Computed values

- monoclinic PbNiI4 (lead nickel iodide) [C2/m]: rev-vdW-DF2 length of lattice vector a 13.42 angstrom, b 4.145 angstrom, c lattice constant 7.761 angstrom, mass per unit volume 6.090 g cm⁻³, mean nearest-neighbour distance 2.862 angstrom, interaxial angle β in the conventional cell 102.3 deg
- vacancy-ordered double perovskite Cs2PtI6, Pt-site In (In_Pt), 1 of 4 replaced: PBEsol length of lattice vector a 11.30 angstrom, average distance from the dopant site to its 6 nearest neighbors 2.918 angstrom, atomic volume change ΔΩ/Ω_0 0.314 %
- CuGaS2 [Pmn21], As substituting for S (next to 1 Cu and 3 Ga), 1 in 16: PBE+D3(BJ) length of lattice vector a 3.747 angstrom, b 7.512 angstrom, c lattice constant 5.345 angstrom, average distance from the dopant site to its 4 nearest neighbors 2.381 angstrom, atomic volume change ΔΩ/Ω_0 0.762 %
- orthorhombic intermetallic NiAl3 [Cmmm]: PBEsol length of lattice vector a 5.205 angstrom, b 7.538 angstrom, c lattice constant 2.832 angstrom